First-principles data

Task: estimate the r2SCAN result for Rb2Mn3S4 (Ibam).
Answer: AFM–PM transition temperature T_N 252 K, magnetic transition temperature (MFA) 1150 K and T_CW -1760 K

Task: estimate the r2SCAN result for MnScInTe3 (Cmcm).
Answer: AFM–PM transition temperature T_N 116 K, magnetic transition temperature (MFA) 275 K, T_CW -368 K, magnon bandwidth 35 meV and maximum magnon velocity v_max 22 km s⁻¹